DFT results

Formula, Symmetry, experiment, Theory, ΔEf [eV per atom]
NiNbSe2, Pmna, -, r2SCAN+rVV10, -0.72
orthorhombic LiNpO3, "Cmcm, no. 63", -, r²SCAN, -2.90
hexagonal TlCuSe, "P6_3/mmc, no. 194", "TlCuSe (P4/nmm): formation enthalpy -81.37 kJ/mol (298 K, EMF)", r2SCAN+rVV10, -0.29
Y2GeCl2, P-3m1, -, HSEsol, -1.86
hexagonal CaAuP, "P6_3/mmc, no. 194", -, r²SCAN, -1.01
monoclinic La3Cu3O7, "Cm, no. 8", -, r²SCAN, -2.37
cubic ZrRuTe, "F-43m, no. 216", -, GGA-PBE, -0.69
orthorhombic HoMgCu2Al2, "C222_1, no. 20", -, r²SCAN, -0.32